Calculated properties

Q: What does r²SCAN give for Tl2GeS3 in P-1 (temperature: 600, carriers: holes, doping: 19)?
A: The polar phonon's effective energy is 16 meV and the longitudinal modulus, as AMSET was given it is 26 GPa.